DFT results

Si at the Σ5 (210)[001] symmetric tilt grain boundary in fcc Al, substituting for Al 2.9 Å from the boundary plane, one solute atom per 0.89 nm² / r²SCAN (remark: this method missed its lab check) / solute segregation energy, referenced to a substitutional site in bulk Al (negative values favour segregation) -0.03 eV